First-principles data

| compound | space group | system | method | remark | result |
|---|---|---|---|---|---|
| I$_{2}$Te$_{2}$Zr | - | two-dimensional structure, on the lattice of ThTe2I2 | DFT (PBEsol) | - | conduction band minimum below the vacuum level 4.44 eV |
| Tl9Sb2AsS9 | P3m1 | +2% biaxial strain in the (11-20) plane | PET-OMAD-S (machine-learned potential) | - | mean atomic volume 27.0 Å³ per atom |
| CsCeO2 | P4/mmm | +2% uniaxial strain along [001], other dimensions held | DFT (PBE) | - | mean Fermi speed 0.948 10⁵ m/s; maximum local spin moment 0.454 μ_B; E$_{strained}$ − E$_{unstrained}$ 0.621 meV atom⁻¹; applied uniaxial stress (σ > 0 for tension) 0.614 GPa |
| CdCoO3 | P4/mmm | - | WC | - | density of electronic states g(E) within roughly 0.2 eV on either side of the Fermi level 0.559 states/eV per atom; spin polarization P close to the Fermi level -70.86 %; maximum local spin moment 1.643 μ_B |
| S$_{2}$W | - | two-dimensional structure, +0.5% uniaxial strain in its plane, at right angles to a shortest lattice vector | Stillinger-Weber (force field) | - | E$_{strained}$ − E$_{unstrained}$ 0.272 meV atom⁻¹; σ$_{2D}$ (uniaxial, tensile positive) 0.616 N/m |
| AgBr$_{6}$Rb$_{2}$Sc | Fm$\bar{3}$m | +3% biaxial strain in the (111) plane | DFT (PBE) | - | calculated E$_{g}$ (direct) 2.910 eV |
| GaIn$_{3}$O$_{6}$ | R3 | - | MACE-MPA-0 (machine-learned potential) | - | formation energy -1.77 eV atom⁻¹ |
| FeNiY$_{6}$ | Pmc2$_{1}$ | - | DFT (PBE) | - | lattice parameter a 9.412 Å; cell length b 6.325 Å; lattice parameter c 7.000 Å |
| Mo3ReS8 | Pmm2 | -3% (010) biaxial strain | PBE+D3(BJ) | - | lattice parameter a 3.038 Å; cell length b 12.20 Å; lattice parameter c 5.285 Å; theoretical density 6.194 g cm⁻³; average nearest-neighbor distance 2.380 Å; minimum first-shell distance around Mo 2.380 Å |
| Fe3AlO6 | R3 | -0.8% uniaxial strain along [0001] | DFT (PBE) | doubtful | electron effective mass m* 4.63 m0 |
| BInPSb | R3m | - | DFT (PBE) | - | compression modulus 69 GPa |
| Ti2MoS4Se2 | - | sheet | HSE06 hybrid DFT | doubtful | ionization energy 6.39 eV |